DFT results

Co3PtAl4 (R3) by DFT-HSE06 (remark: doubtful) -> formation energy referenced to the P213 phases of PtAl and CoAl -161.2 meV/atom